Relaxed structures from a DFT study of Sb on Mo's site at the ⟨100⟩ edge dislocation in Mo (Im-3m)

They can include metastable forms and reference structures, such as a clean host or a free molecule. Learned potentials proposed many of the starting structures, and made any amorphous part.

The defect in the dipole's cell (Mo587Sb), relaxed in PBEsol with the first 386 atoms held:
588
Lattice="33.1361 0 0 0.0801 30.9729 2.2131 0 0 8.8525" pbc="T T T"
Mo 2.434 0.115 2.214
Mo 5.752 0.269 2.214
Mo 12.323 0.321 2.215
Mo 9.05 0.395 2.215
Mo 0.67 2.172 2.214
Mo 3.99 2.324 2.214
Mo 14.122 2.3 2.215
Mo 7.349 2.524 2.214
Mo 10.694 2.629 2.215
Mo 28.83 4.128 2.214
Mo 15.973 4.303 2.215
Mo 32.056 4.253 2.214
Mo 2.166 4.386 2.214
Mo 5.458 4.538 2.214
Mo 12.685 4.525 2.216
Mo 8.857 4.796 2.215
Mo 24.039 6.228 2.215
Mo 20.884 6.273 2.215
Mo 27.196 6.273 2.215
Mo 17.724 6.394 2.215
Mo 30.359 6.372 2.214
Mo 0.39 6.494 2.215
Mo 3.573 6.622 2.215
Mo 11.289 6.626 2.218
Mo 14.548 6.554 2.215
Mo 6.757 6.777 2.215
Mo 19.416 8.543 2.215
Mo 22.511 8.459 2.215
Mo 25.614 8.457 2.215
Mo 28.721 8.528 2.214
Mo 31.82 8.642 2.214
Mo 16.344 8.687 2.215
Mo 1.76 8.773 2.214
Mo 13.34 8.846 2.216
Mo 4.787 8.926 2.214
Mo 7.712 9.121 2.216
Mo 10.466 9.086 2.216
Mo 21.018 10.728 2.215
Mo 24.078 10.677 2.214
Mo 27.144 10.715 2.214
Mo 30.202 10.817 2.214
Mo 17.98 10.856 2.215
Mo 0.104 10.951 2.214
Mo 14.979 11.032 2.215
Mo 3.113 11.105 2.214
Mo 12.019 11.245 2.215
Mo 6.087 11.284 2.215
Mo 9.059 11.44 2.216
Mo 22.566 12.93 2.214
Mo 25.606 12.921 2.214
Mo 19.54 13.039 2.215
Mo 28.644 13.005 2.214
Mo 31.664 13.139 2.214
Mo 16.539 13.212 2.215
Mo 1.531 13.295 2.214
Mo 13.554 13.409 2.215
Mo 4.524 13.46 2.214
Mo 7.526 13.598 2.215
Mo 10.556 13.59 2.215
Mo 24.084 15.144 2.214
Mo 21.055 15.217 2.214
Mo 27.115 15.193 2.214
Mo 30.127 15.33 2.214
Mo 18.055 15.391 2.215
Mo 33.128 15.487 2.214
Mo 2.993 15.645 2.214
Mo 15.066 15.583 2.214
Mo 6.005 15.781 2.215
Mo 9.036 15.83 2.215
Mo 12.066 15.757 2.214
Mo 31.589 17.68 2.214
Mo 1.456 17.835 2.215
Mo 13.58 17.935 2.214
Mo 4.477 17.969 2.215
Mo 10.555 18.044 2.214
Mo 7.514 18.054 2.215
Mo 33.016 20.023 2.215
Mo 2.918 20.157 2.215
Mo 12.102 20.246 2.214
Mo 5.977 20.26 2.215
Mo 9.043 20.297 2.214
Mo 1.3 22.333 2.214
Mo 4.4 22.446 2.214
Mo 7.506 22.517 2.214
Mo 10.61 22.515 2.213
Mo 2.761 24.602 2.214
Mo 5.925 24.702 2.214
Mo 9.081 24.747 2.214
Mo 1.064 26.721 2.214
Mo 4.29 26.847 2.214
Mo 7.504 26.938 2.214
Mo 10.705 26.945 2.214
Mo 2.599 28.945 2.214
Mo 5.874 29.08 2.214
Mo 9.124 29.161 2.214
Mo 0.778 0.038 4.427
Mo 4.091 0.192 4.427
Mo 7.407 0.346 4.428
Mo 10.68 0.395 4.428
Mo 32.161 2.1 4.427
Mo 2.322 2.247 4.427
Mo 5.661 2.414 4.427
Mo 12.339 2.514 4.428
Mo 9 2.595 4.428
Mo 30.44 4.188 4.428
Mo 0.538 4.319 4.428
Mo 14.342 4.405 4.428
Mo 3.791 4.456 4.427
Mo 7.144 4.661 4.428
Mo 10.455 4.899 4.429
Mo 22.459 6.238 4.428
Mo 25.615 6.241 4.428
Mo 19.301 6.326 4.428
Mo 28.774 6.317 4.427
Mo 31.938 6.432 4.428
Mo 16.128 6.475 4.428
Mo 1.97 6.557 4.427
Mo 12.932 6.615 4.43
Mo 5.148 6.69 4.428
Mo 8.415 6.878 4.427
Mo 24.06 8.447 4.428
Mo 20.96 8.493 4.428
Mo 27.167 8.486 4.428
Mo 17.872 8.609 4.428
Mo 30.271 8.582 4.427
Mo 0.225 8.705 4.427
Mo 3.281 8.844 4.428
Mo 14.824 8.769 4.429
Mo 11.86 8.926 4.429
Mo 6.259 9.002 4.428
Mo 9.098 9.301 4.43
Mo 22.546 10.692 4.428
Mo 25.611 10.685 4.427
Mo 19.496 10.786 4.428
Mo 28.675 10.76 4.427
Mo 16.474 10.94 4.428
Mo 31.725 10.88 4.427
Mo 1.613 11.026 4.427
Mo 13.495 11.123 4.428
Mo 4.602 11.191 4.428
Mo 7.555 11.398 4.428
Mo 10.557 11.389 4.429
Mo 24.086 12.912 4.427
Mo 21.05 12.973 4.428
Mo 27.127 12.953 4.427
Mo 18.036 13.118 4.428
Mo 30.156 13.068 4.427
Mo 0.031 13.216 4.427
Mo 15.046 13.31 4.428
Mo 3.028 13.378 4.427
Mo 6.022 13.54 4.428
Mo 12.062 13.508 4.428
Mo 9.043 13.622 4.428
Mo 22.567 15.163 4.427
Mo 25.603 15.153 4.427
Mo 19.554 15.298 4.428
Mo 28.623 15.259 4.427
Mo 31.628 15.407 4.428
Mo 16.56 15.487 4.427
Mo 1.492 15.567 4.427
Mo 4.498 15.715 4.428
Mo 13.567 15.676 4.427
Mo 7.518 15.821 4.428
Mo 10.553 15.811 4.428
Mo 30.093 17.596 4.428
Mo 33.089 17.759 4.428
Mo 2.965 17.906 4.428
Mo 15.084 17.856 4.427
Mo 5.994 18.022 4.428
Mo 12.071 18.002 4.427
Mo 9.035 18.062 4.428
Mo 31.508 19.949 4.428
Mo 1.396 20.094 4.428
Mo 4.446 20.214 4.428
Mo 7.51 20.289 4.427
Mo 10.575 20.283 4.427
Mo 32.895 22.269 4.428
Mo 2.85 22.392 4.428
Mo 5.954 22.488 4.427
Mo 9.06 22.527 4.427
Mo 12.161 22.481 4.427
Mo 1.182 24.542 4.427
Mo 4.346 24.657 4.427
Mo 7.506 24.734 4.427
Mo 10.661 24.736 4.427
Mo 2.68 26.786 4.427
Mo 5.898 26.898 4.427
Mo 9.107 26.956 4.427
Mo 0.96 28.874 4.427
Mo 4.24 29.016 4.427
Mo 7.503 29.132 4.427
Mo 10.745 29.151 4.428
Mo 32.342 30.936 4.427
Mo 2.434 0.115 6.641
Mo 5.753 0.269 6.64
Mo 12.323 0.321 6.641
Mo 9.05 0.395 6.641
Mo 0.67 2.172 6.641
Mo 3.99 2.324 6.64
Mo 14.122 2.3 6.641
Mo 7.349 2.524 6.641
Mo 10.694 2.629 6.641
Mo 28.83 4.128 6.641
Mo 15.973 4.303 6.641
Mo 32.056 4.253 6.641
Mo 2.166 4.386 6.641
Mo 5.458 4.538 6.64
Mo 12.685 4.525 6.642
Mo 8.857 4.797 6.641
Mo 24.039 6.228 6.641
Mo 20.884 6.273 6.641
Mo 27.196 6.273 6.641
Mo 17.724 6.394 6.641
Mo 30.359 6.372 6.64
Mo 0.39 6.494 6.641
Mo 3.573 6.622 6.641
Mo 11.289 6.626 6.643
Mo 14.548 6.554 6.642
Mo 6.757 6.777 6.641
Mo 19.416 8.543 6.641
Mo 22.511 8.459 6.641
Mo 25.614 8.457 6.641
Mo 28.721 8.528 6.641
Mo 31.82 8.642 6.64
Mo 16.344 8.687 6.642
Mo 1.76 8.773 6.64
Mo 13.34 8.846 6.643
Mo 4.787 8.926 6.641
Mo 7.712 9.121 6.642
Mo 10.466 9.086 6.643
Mo 21.018 10.728 6.641
Mo 24.078 10.677 6.641
Mo 27.144 10.715 6.64
Mo 30.202 10.817 6.64
Mo 17.98 10.856 6.641
Mo 0.104 10.951 6.64
Mo 14.979 11.032 6.641
Mo 3.113 11.105 6.64
Mo 12.019 11.245 6.641
Mo 6.087 11.284 6.641
Mo 9.059 11.44 6.642
Mo 22.566 12.93 6.641
Mo 25.606 12.921 6.64
Mo 19.54 13.039 6.641
Mo 28.644 13.005 6.64
Mo 31.664 13.139 6.64
Mo 16.539 13.212 6.641
Mo 1.531 13.295 6.64
Mo 13.554 13.409 6.641
Mo 4.524 13.46 6.64
Mo 7.526 13.598 6.641
Mo 10.556 13.59 6.641
Mo 24.084 15.144 6.64
Mo 21.055 15.217 6.64
Mo 27.115 15.193 6.64
Mo 30.127 15.33 6.64
Mo 18.055 15.391 6.641
Mo 33.128 15.487 6.64
Mo 2.993 15.645 6.641
Mo 15.066 15.583 6.64
Mo 6.005 15.781 6.641
Mo 9.036 15.83 6.641
Mo 12.066 15.757 6.641
Mo 31.589 17.68 6.641
Mo 1.456 17.835 6.641
Mo 13.58 17.935 6.64
Mo 4.477 17.969 6.641
Mo 10.555 18.044 6.64
Mo 7.514 18.054 6.641
Mo 33.016 20.023 6.641
Mo 2.918 20.157 6.641
Mo 12.102 20.246 6.64
Mo 5.977 20.26 6.641
Mo 9.043 20.297 6.64
Mo 1.3 22.333 6.641
Mo 4.4 22.446 6.641
Mo 7.506 22.517 6.64
Mo 10.61 22.515 6.64
Mo 2.761 24.602 6.641
Mo 5.925 24.702 6.64
Mo 9.081 24.747 6.64
Mo 1.064 26.721 6.64
Mo 4.29 26.847 6.64
Mo 7.504 26.938 6.64
Mo 10.705 26.945 6.64
Mo 2.599 28.945 6.64
Mo 5.874 29.08 6.64
Mo 9.124 29.161 6.64
Mo 0.778 0.038 8.854
Mo 4.091 0.192 8.854
Mo 7.407 0.346 8.854
Mo 10.68 0.395 8.855
Mo 32.161 2.1 8.854
Mo 2.322 2.247 8.854
Mo 5.661 2.414 8.854
Mo 12.339 2.514 8.855
Mo 9 2.595 8.855
Mo 30.44 4.188 8.854
Mo 0.538 4.319 8.854
Mo 14.341 4.405 8.855
Mo 3.791 4.456 8.854
Mo 7.144 4.661 8.855
Mo 10.456 4.897 8.856
Mo 22.459 6.238 8.855
Mo 25.615 6.241 8.855
Mo 19.301 6.326 8.855
Mo 28.774 6.317 8.854
Mo 31.938 6.432 8.855
Mo 16.128 6.475 8.855
Mo 1.97 6.557 8.854
Mo 12.932 6.615 8.857
Mo 5.148 6.69 8.855
Mo 8.415 6.878 8.854
Mo 24.06 8.447 8.855
Mo 20.96 8.493 8.855
Mo 27.167 8.486 8.854
Mo 17.872 8.609 8.855
Mo 30.271 8.582 8.854
Mo 0.225 8.705 8.854
Mo 3.281 8.844 8.854
Mo 14.824 8.769 8.856
Mo 11.86 8.926 8.856
Mo 6.259 9.002 8.855
Mo 9.098 9.301 8.856
Mo 22.546 10.692 8.854
Mo 25.611 10.685 8.854
Mo 19.496 10.786 8.855
Mo 28.675 10.76 8.854
Mo 16.474 10.94 8.855
Mo 31.725 10.88 8.854
Mo 1.613 11.026 8.854
Mo 13.495 11.123 8.855
Mo 4.602 11.192 8.854
Mo 7.555 11.398 8.854
Mo 10.557 11.389 8.855
Mo 24.086 12.912 8.854
Mo 21.05 12.973 8.854
Mo 27.127 12.953 8.854
Mo 18.036 13.118 8.855
Mo 30.156 13.068 8.854
Mo 0.031 13.216 8.854
Mo 15.046 13.31 8.855
Mo 3.028 13.378 8.854
Mo 6.022 13.54 8.855
Mo 12.062 13.508 8.855
Mo 9.043 13.622 8.855
Mo 22.567 15.163 8.854
Mo 25.603 15.153 8.854
Mo 19.554 15.298 8.854
Mo 28.623 15.259 8.854
Mo 31.628 15.407 8.854
Mo 16.56 15.487 8.854
Mo 1.492 15.567 8.854
Mo 4.498 15.715 8.855
Mo 13.567 15.676 8.854
Mo 7.518 15.821 8.855
Mo 10.553 15.811 8.854
Mo 30.093 17.596 8.855
Mo 33.089 17.759 8.855
Mo 2.965 17.906 8.854
Mo 15.084 17.856 8.854
Mo 5.994 18.022 8.855
Mo 12.071 18.002 8.854
Mo 9.035 18.062 8.854
Mo 31.508 19.949 8.854
Mo 1.396 20.094 8.855
Mo 4.446 20.214 8.854
Mo 7.51 20.289 8.854
Mo 10.575 20.283 8.854
Mo 32.895 22.269 8.854
Mo 2.85 22.392 8.854
Mo 5.954 22.488 8.854
Mo 9.06 22.527 8.854
Mo 12.161 22.481 8.854
Mo 1.182 24.542 8.854
Mo 4.346 24.657 8.854
Mo 7.506 24.734 8.854
Mo 10.661 24.736 8.853
Mo 2.68 26.786 8.854
Mo 5.898 26.898 8.854
Mo 9.107 26.956 8.854
Mo 0.96 28.874 8.854
Mo 4.24 29.016 8.854
Mo 7.503 29.132 8.854
Mo 10.745 29.151 8.854
Mo 32.342 30.936 8.854
Mo 15.669 0.068 2.215
Mo 23.994 1.802 2.214
Mo 20.759 1.864 2.214
Mo 27.243 1.895 2.215
Mo 30.522 2.031 2.214
Mo 17.474 2.064 2.214
Mo 22.416 4.024 2.215
Mo 25.614 4.034 2.215
Mo 19.209 4.13 2.215
Mo 22.565 17.388 2.213
Mo 25.592 17.38 2.213
Mo 28.595 17.512 2.215
Mo 19.567 17.566 2.212
Mo 16.581 17.761 2.215
Mo 24.06 19.545 2.211
Mo 21.098 19.732 2.211
Mo 27.032 19.692 2.213
Mo 18.138 19.942 2.213
Mo 30.007 19.866 2.215
Mo 15.138 20.115 2.214
Mo 22.644 21.892 2.214
Mo 25.409 21.856 2.222
Mo 28.342 22.04 2.217
Mo 19.767 22.13 2.215
Mo 31.365 22.198 2.215
Mo 16.764 22.282 2.214
Mo 13.699 22.428 2.214
Mo 26.407 24.187 2.213
Mo 29.57 24.346 2.217
Mo 18.531 24.421 2.214
Mo 32.737 24.478 2.215
Mo 15.377 24.577 2.214
Mo 12.229 24.701 2.214
Mo 24.379 26.167 2.226
Mo 27.719 26.432 2.216
Mo 30.972 26.588 2.215
Mo 17.109 26.673 2.213
Mo 13.9 26.842 2.214
Mo 22.44 28.319 2.21
Mo 25.814 28.449 2.219
Mo 18.954 28.681 2.22
Mo 29.151 28.656 2.216
Mo 32.457 28.804 2.215
Mo 15.633 28.915 2.214
Mo 12.36 29.103 2.215
Mo 20.797 30.64 2.221
Mo 24.072 30.559 2.215
Mo 27.375 30.709 2.217
Mo 17.435 30.917 2.215
Mo 30.691 30.863 2.215
Mo 21.782 24.32 2.297
Mo 20.364 26.467 2.251
Mo 13.978 0.2 4.428
Mo 22.376 1.812 4.426
Mo 25.614 1.837 4.431
Mo 19.119 1.955 4.428
Mo 28.88 1.962 4.427
Mo 15.803 2.176 4.428
Mo 24.012 4.013 4.428
Mo 20.812 4.065 4.429
Mo 27.22 4.077 4.426
Mo 17.585 4.215 4.427
Mo 24.076 17.356 4.427
Mo 27.096 17.435 4.427
Mo 21.059 17.467 4.427
Mo 18.076 17.663 4.427
Mo 22.561 19.593 4.427
Mo 25.561 19.583 4.427
Mo 19.623 19.849 4.427
Mo 28.518 19.779 4.428
Mo 16.644 20.031 4.427
Mo 13.623 20.186 4.427
Mo 24.014 21.693 4.426
Mo 26.868 21.966 4.427
Mo 21.249 22.057 4.426
Mo 29.846 22.124 4.428
Mo 18.284 22.201 4.426
Mo 15.239 22.36 4.427
Mo 24.733 24.092 4.429
Mo 27.994 24.278 4.427
Mo 20.166 24.358 4.425
Mo 31.161 24.414 4.428
Mo 16.97 24.496 4.427
Mo 13.809 24.647 4.426
Mo 22.728 26.028 4.426
Mo 26.026 26.311 4.428
Mo 29.344 26.517 4.428
Mo 18.743 26.577 4.426
Mo 32.59 26.654 4.427
Mo 15.52 26.761 4.427
Mo 12.302 26.906 4.427
Mo 20.812 28.441 4.426
Mo 24.133 28.365 4.427
Mo 27.481 28.56 4.428
Mo 30.809 28.73 4.428
Mo 17.292 28.807 4.427
Mo 13.995 29.017 4.428
Mo 22.445 30.55 4.427
Mo 25.719 30.625 4.427
Mo 19.141 30.772 4.427
Mo 29.034 30.786 4.428
Mo 15.671 0.07 6.641
Mo 23.995 1.801 6.641
Mo 20.758 1.86 6.641
Mo 27.249 1.901 6.641
Mo 30.524 2.031 6.641
Mo 17.471 2.067 6.641
Mo 22.416 4.024 6.641
Mo 25.614 4.035 6.641
Mo 19.208 4.131 6.641
Mo 22.564 17.388 6.64
Mo 25.592 17.38 6.641
Mo 28.595 17.513 6.641
Mo 19.567 17.566 6.641
Mo 16.581 17.761 6.639
Mo 24.06 19.545 6.642
Mo 21.098 19.732 6.642
Mo 27.032 19.692 6.642
Mo 18.138 19.941 6.641
Mo 30.007 19.866 6.641
Mo 15.138 20.115 6.64
Mo 22.644 21.892 6.638
Mo 25.41 21.855 6.631
Mo 28.342 22.04 6.639
Mo 19.767 22.13 6.637
Mo 31.365 22.198 6.641
Mo 16.764 22.282 6.639
Mo 13.699 22.428 6.64
Mo 26.408 24.186 6.642
Mo 21.784 24.321 6.552
Mo 29.57 24.345 6.639
Mo 18.53 24.422 6.638
Mo 32.737 24.478 6.64
Mo 15.377 24.577 6.639
Mo 12.229 24.7 6.64
Mo 24.383 26.171 6.63
Mo 27.719 26.432 6.64
Mo 20.365 26.467 6.6
Mo 30.972 26.588 6.64
Mo 17.109 26.673 6.64
Mo 13.9 26.842 6.64
Mo 22.441 28.318 6.646
Mo 25.815 28.45 6.637
Mo 18.954 28.681 6.634
Mo 29.151 28.656 6.64
Mo 32.456 28.804 6.64
Mo 15.632 28.915 6.641
Mo 12.36 29.103 6.641
Mo 20.796 30.64 6.633
Mo 24.071 30.56 6.64
Mo 27.375 30.709 6.639
Mo 17.435 30.917 6.639
Mo 30.691 30.863 6.641
Mo 13.979 0.2 8.854
Mo 22.376 1.812 8.855
Mo 25.614 1.838 8.851
Mo 19.119 1.955 8.852
Mo 28.88 1.961 8.855
Mo 15.802 2.177 8.855
Mo 24.012 4.014 8.854
Mo 20.812 4.065 8.853
Mo 27.22 4.077 8.856
Mo 17.585 4.215 8.855
Mo 24.076 17.357 8.853
Mo 27.096 17.435 8.853
Mo 21.059 17.468 8.853
Mo 18.074 17.664 8.853
Mo 22.568 19.596 8.853
Mo 25.561 19.587 8.854
Mo 28.519 19.776 8.854
Mo 19.625 19.854 8.853
Mo 16.644 20.029 8.853
Mo 13.622 20.186 8.853
Mo 24.022 21.711 8.852
Mo 21.25 22.049 8.852
Mo 26.865 21.975 8.853
Mo 29.844 22.124 8.854
Mo 18.284 22.206 8.852
Mo 15.241 22.361 8.853
Mo 24.834 24.107 8.853
Mo 20.121 24.344 8.852
Mo 28.027 24.264 8.854
Mo 31.167 24.414 8.854
Mo 16.964 24.492 8.853
Mo 13.809 24.646 8.853
Sb 22.499 26.028 8.852
Mo 26.104 26.323 8.854
Mo 29.351 26.517 8.854
Mo 18.723 26.579 8.852
Mo 32.59 26.655 8.854
Mo 15.522 26.758 8.853
Mo 12.304 26.906 8.853
Mo 24.192 28.386 8.854
Mo 20.716 28.482 8.853
Mo 27.507 28.573 8.855
Mo 30.81 28.732 8.854
Mo 17.285 28.81 8.853
Mo 13.996 29.016 8.854
Mo 22.438 30.566 8.854
Mo 25.73 30.623 8.854
Mo 19.129 30.776 8.853
Mo 29.035 30.792 8.854
